Simulation summary

At the HSEsol level, Na4SnO3 (space group #9) shows an optical permittivity ε_opt of 3.34, a lowest Γ-point optical vibrational wavenumber of 82 cm⁻¹ and a maximum zone-center phonon frequency with LO-TO splitting of 634 cm⁻¹.
At the r²SCAN0 level, PrHfF7 (space group #4) shows an optical permittivity ε_opt of 2.05, a lowest Γ-point optical vibrational wavenumber of 39 cm⁻¹ and a maximum zone-center phonon frequency with LO-TO splitting of 652 cm⁻¹.
According to r²SCANh, Sn(PO4)(OH) (space group #2) has an optical permittivity ε_opt of 2.73, a lowest Γ-point optical vibrational wavenumber of 70 cm⁻¹ and a maximum zone-center phonon frequency with LO-TO splitting of 3567 cm⁻¹.
At the HSE06, on the structure from r²SCAN level, CdNpO4 (space group #12) shows an optical permittivity ε_opt of 5.58.
According to r2SCAN, Ti2SnO6 (space group #162) has an optical permittivity ε_opt of 5.64.
At the r²SCANh level, AgHg2BS4 (space group #31) shows an optical permittivity ε_opt of 7.30, a lowest Γ-point optical vibrational wavenumber of 21 cm⁻¹ and a maximum zone-center phonon frequency with LO-TO splitting of 648 cm⁻¹.
At the r²SCAN0 level, SrDy2O4 (space group #62) shows an optical permittivity ε_opt of 3.58, a lowest Γ-point optical vibrational wavenumber of 60 cm⁻¹ and a maximum zone-center phonon frequency with LO-TO splitting of 645 cm⁻¹.
At the PBE0 level, ordered Hf0.5Zr0.5O2 (space group #14) shows an optical permittivity ε_opt of 4.19, a lowest Γ-point optical vibrational wavenumber of 96 cm⁻¹ and a maximum zone-center phonon frequency with LO-TO splitting of 796 cm⁻¹.
According to HSE06, CdSiP2 (space group #122) has an optical permittivity ε_opt of 8.99, a lowest Γ-point optical vibrational wavenumber of 71 cm⁻¹ and a maximum zone-center phonon frequency with LO-TO splitting of 515 cm⁻¹.
According to HSE06, on the structure from r²SCAN+U, AlVO3 (space group #148) has an optical permittivity ε_opt of 4.27.
At the HSE06, on the structure from r²SCAN+U level, MnAsO4 (space group P21/c) shows an optical permittivity ε_opt of 3.82.
At the r²SCAN0 level, Zn2HfO4 (space group #12) shows an optical permittivity ε_opt of 3.46, a lowest Γ-point optical vibrational wavenumber of 82 cm⁻¹ and a maximum zone-center phonon frequency with LO-TO splitting of 762 cm⁻¹.
At the HSE06, on the structure from r²SCAN level, Li3Ta4O12 (space group #1) shows an optical permittivity ε_opt of 4.60.
At the HSE06 level, Hf3SnO8 (space group #3) shows an optical permittivity ε_opt of 4.07, a lowest Γ-point optical vibrational wavenumber of 111 cm⁻¹ and a maximum zone-center phonon frequency with LO-TO splitting of 779 cm⁻¹.
At the r2SCAN level, ordered Mg0.75Hg0.25Te (space group #215) shows an optical permittivity ε_opt of 6.29.
According to HSE06, ZnAlSbTe (space group #31) has an optical permittivity ε_opt of 8.66, a lowest Γ-point optical vibrational wavenumber of 53 cm⁻¹ and a maximum zone-center phonon frequency with LO-TO splitting of 340 cm⁻¹.